Simulation summary

cubic Rh (space group Fm-3m, cubic), suspended (111)-oriented film, 0.66 nm in thickness,, slab of 3 atomic layers, ordered H adlayer (8 atoms/nm²) on the top surface, 300 K, transport along [1-21]; PBEsol on rescaled r²SCAN geometries (remark: not checked against measurements; functionals differ widely on its moments); ballistic-limit G/W: 15.5 G₀/nm; area-specific ballistic conductance G_bal/A: 1.84 ×10¹⁵ S/m²; ballistic conductance per unit area relative to bulk: 0.792; CRTA conductivity divided by the bulk value at identical τ: 0.513; ballistic conductance ratio G/G_clean (same crystallographic direction): 0.893
alpha-Al₂O₃, Cu_Al, charge 0, spin 1, about C3 symmetry, nucleus: Cu with 6 O at 1.93 to 2.00 Å, part of the defect and with the most spin; hybrid DFT (HSE06) (remark: transition-metal guests' couplings missed their lab check; much of the isotropic part may be the PAW potential's error; the orbital term is left out, and may be large); isotropic ⁶³Cu HFCC: -292 MHz
gas-phase dissociative ionization e⁻ + AlH2(NMe2) → AlH(NMe2) + H⁺ + 2 e⁻; PBE0-D3(BJ)//ωB97X-D3(BJ) (remark: not checked against measurements); thermodynamic threshold energy at 0 K: 17.07 eV
O₃ adsorbed on chlorinated m-HfO₂(-111) (2.3 nm⁻² terminal Cl, 6.9 nm⁻² bridging Cl), molecularly adsorbed at 0.76 per nm²; r²SCAN+rVV10 (remark: at best metastable, as a reacted form is lower in r2SCAN+rVV10); minimum non-bonding separation of adsorbate O from surface Cl: 3.01 Å; largest adsorption-induced change in O-O bond length: 0.009 Å
Co(0001) (clean surface), ordered monolayer of the phosphonic acid C8H19O3P (R-PO(OH)2 → RPO3H* + ½ H2, R = octyl), coverage 4.76 molecules nm⁻², 1 per surface cell; r²SCAN+rVV10 on rev-vdW-DF2 geometries (remark: this kind of calculation missed its lab check; such changes were mostly too negative); Φ_coated − Φ_uncoated: -1.73 eV
an adlayer of atomic Cl on Si-terminated C49-TiSi2(021) (axes a < c < b), 1.36 nm² cell; RPBE//rev-vdW-DF2 (remark: not checked against measurements; the surface itself rearranges; at best metastable in rev-vdW-DF2; may be far too high, as forms that rebuild the surface were set aside); E_form per adsorbate (mean, 11.1 nm⁻², Cl₂(g) reference): -1.43 eV
Ge(SiH₃)₂F-H + HF (Ge-H cleavage in water, SiGe cluster model), 3 additional explicit H₂O, etchant at 1 mol L⁻¹, associative reaction path; ωB97M-V/SMD//B3LYP-D4 (remark: this method missed its lab check; ωB97M-V's barriers for Ge and SiGe are far above those from measured etch rates); gas-phase ΔE_el part of the activation Gibbs energy at 25 °C: 106.2 kJ/mol; implicit solvation contribution to the free energy barrier at 25 °C: -26.3 kJ/mol; zero-point energy contribution to the Gibbs free energy of activation at 25 °C: -5.6 kJ/mol; thermal enthalpy term ΔH‡_therm of the Gibbs energy of activation at 25 °C: 2.4 kJ/mol; entropy term (-TΔS) of the free energy barrier at 25 °C: 46.0 kJ/mol
a-InGaZnO₄ (6.9 OH/nm²), surface Ga atom (bonded to H and 3 O; 0.9 Å below the adsorbate-free surface's top heavy atom) beside reacted trisilylamine (split into H8NSi3 (on O) and H (on Ga)), adsorption density 0.86 nm⁻²; r²SCAN on r²SCAN+rVV10 geometries (remark: one small patch, and a learned potential made the glass; the surface is metastable, as it has a lower form; other products may be lower); initial-state Bader charge of Ga (no core hole): 1.64 e; atoms-in-molecules (AIM) charge on Ga with the core vacancy present and its charge counted: 2.02 e
beta-Si₃N₄, v_Si-Oᵢ associate, charge -3, spin 1/2, about Cs symmetry, nucleus: Si with 4 N at 1.72 to 1.74 Å, 4.1 Å from the atom with the most spin, mean of 2 alike; PBEsol on HSE06 geometries (remark: the isotropic part lacks core polarization); isotropic ²⁹Si hyperfine parameter A_iso: -2.26 MHz; axial spin-dipolar term b of the ²⁹Si A-tensor (A∥ = a_iso + 2b): -0.42 MHz
bare W(110), HfCl4 adsorbed on a full inhibitor layer of trimethoxy(propyl)silane (bound by Si(nPr)(OMe)3 → SiC5H13O2* + CH2O* + ½ H2; 2.0 per nm²), 1.48 nm² cell; r²SCAN+rVV10 (remark: not checked against measurements); adsorption energy of the intact molecule, negative when bound: -1.98 eV
amorphous In-Ga-Zn oxide (In:Ga:Zn = 2:1:1), Zn atom (neighbours O at 1.87, 1.88 and 1.99 Å; nearest metal Ga at 2.98 Å; 1.96 Å from the defect) at an O vacancy (charge +1; the missing O was bonded to 1 Ga and 2 Zn; nearest metals Ga at 1.8 Å, Zn at 2.0 Å, Zn at 2.8 Å, Zn at 3.0 Å and Zn at 3.3 Å); DFT (r2SCAN) (remark: a learned potential made the glass; this form is never the stable one in HSE06); s-orbital spin population in the atom's PAW sphere: 0.005 electrons; p-electron spin moment of the atom within its PAW sphere: 0.023 electrons; d-orbital spin population in the atom's PAW sphere: 0.023 electrons
adsorbate-free Mo (110) facet, surface Mo atom (bonded to H and 10 Mo, and to C and Al of the adsorbate; 0.1 Å above the adsorbate-free surface's top heavy atom) beside reacted AlEt3 (split into C4H10Al (on Mo) and C2H5 (on Mo)), adsorption density 0.89 nm⁻²; PBEsol ΔSCF on r²SCAN+rVV10 geometries (remark: its lab check passed, but had no case like this; other products may be lower); binding energy of the Mo 3d5/2 photoemission line (zero at the Fermi level, calibrated using one measured line): 227.78 eV; Mo 3d5/2 binding energy shift relative to the substrate peak: -0.12 eV
one Sn atom on free-standing monolayer graphene with a pore from four removed atoms (one C and its three nearest neighbours) edged by 6 atoms each bearing one H, adsorption configuration, supercell of 74 atoms excluding the adatom; r²SCAN+rVV10; vacuum level on the atom's side minus Fermi level: 3.92 eV
the reaction CuO(iPr-amd)* → Cu(iPr-amd)* + O* on Cu(111), iPr-amd: N,N'-diisopropylacetamidinate; optB88-vdW//rev-vdW-DF2 (remark: this method puts whole depositions too far uphill); energy of reaction with all species adsorbed separately: 0.49 eV
pair of neutral C and Ga atoms in vacuum, lowest state identified, atoms colliding head-on, vs. initial relative kinetic energy; scalar-relativistic PBE0 (remark: not checked against measurements); minimum approach distance at an energy of 1000 eV: 0.3596 Å; minimum approach distance at an energy of 3000 eV: 0.2198 Å
wurtzite AlN (space group P6₃mc, hexagonal), N_Al, charge +2, C3v symmetry, atom: the defect's N, with 4 N as neighbours; RPBE at r²SCAN's lattice; Einstein frequency along the stiffest axis (all other atoms fixed): 628 1/cm